According to r2SCAN+rVV10, H2 adsorbed on hydroxylated monoclinic ZrO2(-111), with 4.5 bridging OH per nm², carrying the product of O-H* + Ru(PhEt)(Et-chd) → O-Ru(PhEt)(Et-chd·H)* (1.33 nm² cell) has a shortest distance from the molecule's H to the surface's Zr of 2.60 Å and a net Bader charge of the adsorbed molecule of 0.00 e.